Simulation summary

| compound | space group | case | method | remark | surface energy σ [J/m2] |
|---|---|---|---|---|---|
| Cr3Fe3GeAs2 | P-62m | (10-10) surface, 10.2 Å film | DFT (r2SCAN) | doubtful | 1.30 |
| LaPtInGa2 intermetallic | No. 129 | (100) face, 6.6 Å film | DFT (r2SCAN) | - | 1.06 |
| calcium arsenide CaAs2 | No. 11 | (010) face, 5.7 Å film | DFT (r2SCAN) | - | 0.75 |
| hafnium titanium nitride Hf4TiN5 | No. 87 | (100) face, 10.6 Å film | PET-OMAD-S (machine-learned potential) | - | 2.01 |
| Au2AgIn | I-4m2 | (100) surface, 4.1 Å film | r2SCAN+SOC | doubtful: it includes the strain energy of another functional's geometry | 0.84 |
| MoRh2Al intermetallic | No. 123 | (110) face, 9.9 Å film | hybrid DFT (HSE06) | doubtful: it includes the strain energy of another functional's geometry | 2.71 |
| SnGeO4 | Pmmm | (001) surface, 9.8 Å film | HISS | doubtful: it includes the strain energy of another functional's geometry | 1.30 |
| Tl2Cu2HfS4 | C2/m | (010) surface, 3.7 Å film | N12 | doubtful: it includes the strain energy of another functional's geometry | 0.22 |
| Zr3Pd2Al | P4/mmm | (110) surface, 8.5 Å film | hybrid DFT (HSE06) | doubtful: it includes the strain energy of another functional's geometry | 1.61 |
| MgNiSn2 intermetallic | No. 65 | (100) face, 11.5 Å film | DFT (r2SCAN) | - | 0.85 |
| KTlCu2Cl4 | I222 | (010) surface, 7.4 Å film | DFT (PBEsol) | doubtful: the cells may differ in a second way, such as a distortion that only some of them made, so their differences needn't come from the stated change | 0.14 |
| Sc4PdAg3 intermetallic | No. 123 | (110) face, 4.7 Å film | DFT (PBEsol) | - | 1.26 |
| BaGa5 | P6/mmm | (11-20) surface, 9.1 Å film | DFT (r2SCAN) | - | 0.55 |
| Si5CGe4(010) slab | No. 8 | 3.7 Å film | DFT (LDA) | doubtful: it includes the strain energy of another functional's geometry | 1.09 |
| zirconium titanium germanide ZrTi3Ge2 | No. 107 | (100) face, 7.4 Å film | BEEF-vdW | doubtful: it includes the strain energy of another functional's geometry | 2.04 |
| BaMg2AuAg intermetallic | No. 107 | (100) face, 6.7 Å film | r2SCAN+SOC | - | 0.73 |
| nickel tin telluride Ni6SnTe2 | No. 107 | (100) face, 7.5 Å film | optB88-vdW | doubtful: it includes the strain energy of another functional's geometry | 1.11 |
| MgSnGe2O6 | C2/c | (001) surface, 5.4 Å film | DFT (LDA) | doubtful: it includes the strain energy of another functional's geometry | 0.69 |
| CaAgAsO4(100) slab | No. 82 | 11.1 Å film | DFT (PBEsol) | - | 0.44 |
| LaRhSn3 | I4mm | (100) surface, 4.7 Å film | hybrid DFT (HSE06) | doubtful: it includes the strain energy of another functional's geometry | 0.89 |
| BaIr2PdGa4 | R-3m | (11-20) surface, 6.4 Å film | DFT (PBEsol) | - | 1.19 |
| aluminum phosphide AlP | No. 136 | (001) face, 15.6 Å film | PET-OMat-S (machine-learned potential) | - | 0.82 |
| strontium scandium phosphide SrScP | No. 129 | (100) face, 16.6 Å film | hybrid DFT (HSE06) | doubtful: it includes the strain energy of another functional's geometry | 0.79 |
| calcium platinum arsenide CaPtAs | No. 187 | (11-20) face, 6.3 Å film | DFT (LDA) | doubtful: it includes the strain energy of another functional's geometry | 1.30 |